Calculated properties

α-cristobalite SiO2(101) with 4.9 Q³ silanols/nm², Si atom (in C3H9O4Si; bonded to H and 2 O, and to O of the surface) of the adsorbed product of the step O-SiHMe(OEt)* + O3 → O-SiH(OEt)(OOOMe)* (earlier: SiHMe(OEt)2 binds at O-H and loses OEt as EtOH), surface coverage 0.61 nm⁻² by HSE06 ΔSCF on r²SCAN+rVV10 geometries (remark: not checked against measurements; the product may have lower forms) → core-level Si 2p3/2 binding-energy shift (relative to Si bonded to H, 2 O and C in gaseous SiHMe(OEt)2) 1.14 eV
bare (-111)-oriented monoclinic HfO2 surface, one impact of a neutral 25 eV Ar atom, incident 55° off normal, on a line 1.80 Å from Hf 1.2 Å below the top and 1.58 Å from O 0.4 Å below the top, slab at 0 K, depth measured down from the highest host atom, negative above it by r²SCAN molecular dynamics (remark: one trajectory, not a mean) → substrate kinetic energy Ek at 188.1 fs 6.97 eV, substrate kinetic energy Ek at 229.2 fs 7.68 eV
cubic molybdenum (Im-3m), Ga impurity on the (110) surface, Ga line density of one atom per 8.1 Å of ledge, unreconstructed vicinal (5 4 -1) face with ledges along [1-11] and terraces 11.5 Å across by PBEsol (remark: the same calculation in r2SCAN+rVV10 missed its lab check) → step-edge binding energy Eb (most favourable terrace site to most favourable step site, positive for attraction to the step) 0.21 eV, change in step energy per unit length on moving Ga from the terrace to the step -26 meV/Å, log10 of the step-to-terrace site occupancy ratio (most stable site of each, dilute Boltzmann estimate at 25 °C) 3.5, log10 of the step-to-terrace site occupancy ratio (most stable site of each, dilute Boltzmann estimate at 200 °C) 2.2, log10 of the step-to-terrace site occupancy ratio (most stable site of each, dilute Boltzmann estimate at 400 °C) 1.6
the gas-phase abstraction SnCl2 + SiCl3 → SnCl + SiCl4 by ωB97M-V//ωB97X-D3(BJ) → H(products) − H(reactants) at 298 K -68.2 kJ/mol, ΔGr at 1 bar and 100 °C -53.3 kJ/mol, ΔGr at 1 bar and 200 °C -49.4 kJ/mol, ΔGr at 1 bar and 300 °C -45.6 kJ/mol, ΔGr at 1 bar and 400 °C -41.8 kJ/mol
YAG (YAG), silver at the aluminum position, lattice site of multiplicity 16 and Wyckoff letter a, bonded to 6 O, bond lengths averaging 1.92 Å by G0W0 from r²SCAN + r²SCAN relaxation energies (remark: less sure for a partly filled d or f shell; the host's gap may be too narrow; not converged with the cell's size; not checked against measurements) → ε(-1/-2) − Ev 4.11 eV
third transition state in the aqueous cleavage of the Ge-Ge bond of Ge(OH)2F-GeH3 (a cluster model of germanium) by OH⁻, 3 further explicit waters, etchant at 1 mol/L, associative path; at this point: Ge-O forms by B3LYP-D4/C-PCM → Ge–Ge(leaving group) distance 4.472 angstrom, abs(ν_imag) 74 cm-1, Ge-O distance (forming bond) 2.848 angstrom, entering group–reaction centre–leaving group angle 52 degrees
reaction Ru(CH2CHCHCH2)(PhEt)* → Ru(CH2CHCHCH2)* + PhEt* on Ru(0001), PhEt: ethylbenzene by RPBE//rev-vdW-DF2 (remark: a bond is so stretched that an adsorbate may be little more than its pieces) → Ea from the adsorbed reactant 0.42 eV
InGaZnO4 (amorphous, quench rate = 3 K/ps), O atom (bonded to 3 In and 1 Zn; 3.38 Å from the defect) at an O vacancy (charge 0; the missing O was bonded to 1 In, 1 Ga and 1 Zn; nearest metals Zn at 1.5 Å, In at 1.6 Å, Ga at 2.6 Å, Ga at 3.3 Å and In at 3.7 Å) by LAK on r²SCAN geometries (remark: such values missed their lab check; a learned potential made the glass) → ¹⁷O C_Q -2.07 MHz
baddeleyite (zirconia), carbon interstitial defect, spin-polarized, total moment 1 μB at charge state -3 and 0 μB at charge state -4, not the lowest-energy structure but a metastable one at charge state -4 by r²SCAN (remark: one charge is never the lowest (negative U); the same atoms are lower as another defect; the host also self-traps holes; such energies were too low in their lab check) → vertical emission energy for radiative hole capture at charge state -4 2.22 eV